Computed values

P-62m TaN(11-20) on Pm-3m BaZrO3(100) by r2SCAN+rVV10 -> interface dipole (ID) 1.25 eV
Lu2HgO4 [C2/m] by r2SCAN meta-GGA -> electric field gradient (EFG) V_zz at mercury nuclei -61.8 ×10²¹ V/m², electric field gradient asymmetry η at the mercury nucleus 0.19, magnitude of the Hg quadrupole coupling constant 578 MHz, frequency of the uppermost Hg NQR line 291 MHz